Q: What does DFT-PBEsol give for Sr2Bi2S7 in Imma?
A: The formation energy is -0.79 eV per atom.

Task: estimate the DFT-PBEsol result for La3YPd4O10 in Pm.
Answer: formation energy -2.25 eV per atom